Computed values

atomic hydrogen occupying a subsurface interstice of aluminum/rhodium-terminated RhAl(110), least tightly bound of 8 adsorbed H per cell (10.6 per nm²), incorporated at its most favorable site up to 2.15 Å into the slab, with the others kept on the surface; r2SCAN+rVV10 on rescaled rev-vdW-DF2 geometries (remark: the same calculation in rev-vdW-DF2 missed its lab check on pure metals); energy relative to H on the surface: 1.19 eV
amorphous phase of In-Ga-Zn-O with 4:2:3 cation stoichiometry, O atom (neighbours Ga at 1.93 Å (which has 3 O), In at 2.07 Å (4 O), In at 2.09 Å (5 O), Zn at 2.21 Å (5 O); 2.95 Å from the defect) at an O vacancy holding one H (charge +1; as H on metal; the missing O was bonded to 1 In, 1 Ga and 1 Zn; nearest metals Ga at 1.9 Å, Zn at 2.3 Å, In at 2.6 Å, Zn at 3.0 Å and In at 3.5 Å); r2SCAN (remark: not checked against measurements; a learned potential made the glass; without the cell's charged background, about 0.2 eV higher per unit of positive charge; with the core hole its sign may differ); initial-state O 1s binding-energy shift (relative to its element's mean in the defect-free film): 0.47 eV; initial-state O 1s binding-energy shift (relative to the same atom without the defect): 0.27 eV
cyclo[C(CH2CH3)CH2CH2CH2CHCH] adsorbed on Mo(110); optB88-vdW//rev-vdW-DF2 (remark: the same calculation in rev-vdW-DF2 missed its lab check); formation energy (against CH4(g) and H2(g)): 5.02 eV
amorphous oxide of In and Ga in the atomic ratio 3:1, In atom (bonded to 6 O at 2.08 to 2.34 Å) (the lower in coupling of 2 such), melt-quench model no. 4, without defects; r2SCAN (remark: such values missed their lab check, which had only other elements; a learned potential made the glass); quadrupole coupling C_Q of ¹¹⁵In: -169 MHz; field-gradient asymmetry η: 0.71
SiC (space group P63mc), recoiling Si atom, 4H polytype, on one of the polytype's inequivalent sites, bonded to 4 C, 192-atom cell at 0 K, kicked along [0.71 0.07 -0.78 1], 22° from pointing at a bonded neighbour, on a line that passes 0.7 Å from the C atom 1.8 Å ahead; r2SCAN molecular dynamics (remark: not checked against measurements; from the kinematics of one head-on collision with a free atom); minimum H ion energy to give the threshold recoil (for any lasting damage): 482 eV; minimum He ion energy to give the threshold recoil (for any lasting damage): 148 eV; minimum B ion energy to give the threshold recoil (for any lasting damage): 80.4 eV; minimum F ion energy to give the threshold recoil (for any lasting damage): 67.0 eV; minimum Ar ion energy to give the threshold recoil (for any lasting damage): 66.5 eV; minimum As ion energy to give the threshold recoil (for any lasting damage): 81.3 eV
reaction Mg(OAc)2(g) + e⁻ → Mg(OAc)⁺(g) + OAc⁻(g) + e⁻; ωB97M-V//ωB97X-D3(BJ) (remark: not checked against measurements); thermochemical threshold energy at 0 K: 9.07 eV
amorphous phase of In-Ga-Zn-O with 2:2:1 cation stoichiometry, Ga atom (bonded to 5 O; 3.86 Å from the defect) at interstitial H (charge -1; as H on metal; nearest metals In at 1.7 Å, In at 3.1 Å, In at 3.2 Å, Ga at 3.4 Å and Ga at 3.5 Å); HSE06 on r2SCAN geometries (remark: such values missed their lab check; a learned potential made the glass; usually not the lowest form at this charge; includes a lasting rearrangement of the glass); quadrupole coupling C_Q of ⁷¹Ga: 15.9 MHz
the gas-phase dissociative ionization e⁻ + FNO → NF + O⁺ + 2 e⁻; ωB97M-V//ωB97X-D3(BJ) (remark: not checked against measurements); thermochemical threshold energy at 0 K: 19.57 eV
an isolated pair of neutral H and S atoms, lowest electronic state found, spin-unrestricted; scalar-relativistic r2SCAN; expectation value of S² (0.6 Å apart): 0.76; expectation value of S² (0.7 Å apart): 0.76; expectation value of S² (0.8 Å apart): 0.76; expectation value of S² (0.9 Å apart): 0.76; expectation value of S² (1 Å apart): 0.76; expectation value of S² (1.1 Å apart): 0.76
gaseous RuF(OH), name: fluoro(hydroxo)ruthenium; ωB97X-D3(BJ); Ru-F distance: 1.891 Å; Ru-O distance: 1.891 Å; F-Ru-O angle: 180 degrees
surface reaction IrF6(ads) + H(ads) → IrF5(ads) + HF(ads) on Si-terminated IrSi(011) (lattice parameters b < a < c); r2SCAN+rVV10//rev-vdW-DF2 (remark: this method puts whole depositions too far uphill); reaction energy (each species adsorbed separately): -0.94 eV
single F adatom on a freestanding 1T-PtS2 monolayer; dielectric-dependent range-separated hybrid r2SCAN; most stable charge with Fermi level in mid gap: 0.00 e; highest stable charge: 1 e; lowest stable charge: -1 e